Calculated properties

TASK on r²SCAN geometries gives the P42/mnm phase of SnO₂ containing 1.1×10²¹ titanium atoms per cm³ in place of 4.17% of its tin atoms (neutral dopants in a periodic supercell, undoped r2SCAN lattice parameters, without SOC) (remark: not checked against measurements) a mean energy of the lowest Ti d level in the conduction band (above the valence band edge) of 3.38 eV, a bottom of the lowest Ti d level in the conduction band (above the valence band edge) of 3.35 eV, a top of the lowest Ti d level in the conduction band (above the valence band edge) of 3.39 eV, a filling of the lowest Ti d level in the conduction band of 0.0 % and a share on Ti of the lowest Ti d level in the conduction band of 84 %. ωB97M-V//ωB97X-D3(BJ) predicts that dissociative electron attachment to gas-phase YH₂(OH) producing YH₂⁻ and OH (remark: not checked against measurements) has a thermochemical threshold energy at 0 K of 4.85 eV.